Simulation summary

* PbFCl-type CaClF, anion: Cl, start: crystal: r2SCAN hydrolysis energy (forming HCl) 0.52 eV per H₂O